First-principles data

polar orthorhombic ZrO2 containing Ge on 3.12% of cation sites and uncompensated V_O on 3.12% of O sites, unstressed, a single quasi-random Zr31GeO62 supercell, uniform P reversal in which polar and spacer layers trade places by PBEsol (remark: the same calculation in r2SCAN+rVV10 missed its lab check; real films switch at far lower fields) => homogeneous-switching coercive field from the path's steepest slope, forward 9.0 MV/cm, backward-switching intrinsic Ec, from the steepest gradient of the energy–polarization path 8.7 MV/cm
wurtzite-type Al0.75Sc0.25N with gallium substituted on 16.7% of the cation sites, (0001) thin film, in-plane biaxial strain -2%, one Al28Sc12Ga8N48 quasirandom supercell, homogeneous ferroelectric switching along the path through the planar h-BN-like configuration by r2SCAN (remark: the same calculation in r2SCAN+rVV10 missed its lab check; real films switch at far lower fields) => homogeneous-switching coercive field from the path's steepest slope, forward 37.7 MV/cm, backward-switching intrinsic Ec, from the steepest gradient of the energy–polarization path 37.8 MV/cm
polar orthorhombic (Pca21) Hf0.5Zr0.5O2 with Y on 6.25% of the cation sites, compensating vacancies on 1.56% of the O sites and uncompensated vacancies on 1.56% of the O sites, stress-free, one quasi-random Hf15Zr15Y2O62 cell, uniform polarization reversal with the polar and spacer layers swapping roles by PBEsol (remark: the same calculation in r2SCAN+rVV10 missed its lab check; an electronic state is unsure; real films switch at far lower fields) => homogeneous-switching coercive field from the path's steepest slope, forward 9.9 MV/cm, backward-switching intrinsic Ec, from the steepest gradient of the energy–polarization path 12.3 MV/cm
wurtzite-type AlN with magnesium substituted on 16.7% and tantalum on 8.33% of the cation sites, (0001) thin film, in-plane biaxial strain 0%, one Al36Mg8Ta4N48 quasirandom supercell, homogeneous ferroelectric switching along the path through the planar h-BN-like configuration by r2SCAN+rVV10 (remark: this method missed its lab check; real films switch at far lower fields) => homogeneous-switching coercive field from the path's steepest slope, forward 30.2 MV/cm, backward-switching intrinsic Ec, from the steepest gradient of the energy–polarization path 28.5 MV/cm
lanthanum-doped Hf0.5Zr0.5O2 in the polar Pca2_1 phase, La on 6.25% of cation sites with compensating V_O on 1.56% of O sites, biaxially strained (-3%) (111) film, single Hf15Zr15La2O63 SQS, coherent polarization reversal, O-crossing path through Pbcm (cation planes traversed) by PBEsol (remark: the same calculation in r2SCAN+rVV10 missed its lab check; real films switch at far lower fields) => homogeneous-switching coercive field from the path's steepest slope, forward 13.9 MV/cm, backward-switching intrinsic Ec, from the steepest gradient of the energy–polarization path 14.0 MV/cm
Zr-doped wurtzite AlN with Zr on 12.5% of cation sites and charge-compensating vacancies on 4.17% of cation sites, σ = 0, Al40Zr6N48 SQS (one configuration), homogeneous P reversal, wurtzite → h-BN-like → inverted wurtzite by PBEsol (remark: the same calculation in r2SCAN+rVV10 missed its lab check; real films switch at far lower fields) => homogeneous-switching coercive field from the path's steepest slope, forward 16.8 MV/cm, backward-switching intrinsic Ec, from the steepest gradient of the energy–polarization path 16.5 MV/cm
polar orthorhombic (Pca21) ZrO2 with 12.5% Ge on the cation sites, the dopants clustered on neighbouring sites, zero stress, Zr28Ge4O64 supercell, homogeneous polarization switching via the tetragonal phase by PBEsol (remark: the same calculation in r2SCAN+rVV10 missed its lab check; real films switch at far lower fields) => homogeneous-switching coercive field from the path's steepest slope, forward 8.6 MV/cm, backward-switching intrinsic Ec, from the steepest gradient of the energy–polarization path 27.8 MV/cm
V-doped polar orthorhombic (Pca2_1) Hf0.5Zr0.5O2 with V on 12.5% of the cation sites and compensating vacancies on 3.12% of the cation sites, unstressed, a single quasi-random Zr14Hf13V4O64 supercell, uniform P reversal in which polar and spacer layers trade places by r2SCAN (remark: the same calculation in r2SCAN+rVV10 missed its lab check; real films switch at far lower fields) => homogeneous-switching coercive field from the path's steepest slope, forward 21.5 MV/cm, backward-switching intrinsic Ec, from the steepest gradient of the energy–polarization path 9.0 MV/cm
polar orthorhombic (Pca21) Hf0.5Zr0.5O2 with Ge on 3.12% of the cation sites, stress-free, one quasi-random Zr16Hf15GeO64 cell, uniform polarization reversal with the polar and spacer layers swapping roles by r2SCAN+rVV10 (remark: this method missed its lab check; another path to the same state is lower; real films switch at far lower fields) => homogeneous-switching coercive field from the path's steepest slope, forward 14.5 MV/cm, backward-switching intrinsic Ec, from the steepest gradient of the energy–polarization path 14.5 MV/cm
wurtzite-type Al0.75Sc0.25N with lanthanum substituted on 16.7% of the cation sites, (0001) thin film, in-plane biaxial strain -1%, one Al28Sc12La8N48 quasirandom supercell, homogeneous ferroelectric switching along the path through the planar h-BN-like configuration by r2SCAN (remark: the same calculation in r2SCAN+rVV10 missed its lab check; real films switch at far lower fields) => homogeneous-switching coercive field from the path's steepest slope, forward 31.5 MV/cm, backward-switching intrinsic Ec, from the steepest gradient of the energy–polarization path 32.8 MV/cm
Y/Ta co-substituted Pca2₁ ZrO2 (Y on 6.25% of cation sites, Ta on 6.25% of cation sites), (001) film, -2% biaxial strain, Zr28Y2Ta2O64 SQS cell, homogeneous polarization switching via the tetragonal phase by LDA (remark: the same calculation in r2SCAN+rVV10 missed its lab check; real films switch at far lower fields) => homogeneous-switching coercive field from the path's steepest slope, forward 9.4 MV/cm, backward-switching intrinsic Ec, from the steepest gradient of the energy–polarization path 9.5 MV/cm
polar orthorhombic (Pca21) ZrO2 with Gd on 6.25% of the cation sites and compensating vacancies on 1.56% of the O sites, (001) film at +1% biaxial strain, one quasi-random Zr30Gd2O63 cell, uniform polarization reversal through the tetragonal structure by PBEsol (remark: the same calculation in r2SCAN+rVV10 missed its lab check; real films switch at far lower fields) => homogeneous-switching coercive field from the path's steepest slope, forward 6.4 MV/cm, backward-switching intrinsic Ec, from the steepest gradient of the energy–polarization path 5.0 MV/cm